## RuOF₄ + HBr → Ru(OH)BrF₄ addition transition state in the gas phase, on the singlet potential energy surface
ωB97X-D3(BJ) results
remark: spin-contaminated
H-Br distance (breaking bond): 1.73 Å
H-Br Mayer bond order (breaking bond): 0.46
Ru-Br distance (forming bond): 2.61 Å
Ru-Br Mayer bond order (forming bond): 0.80
H-O distance (forming bond): 1.18 Å
H-O Mayer bond order (forming bond): 0.46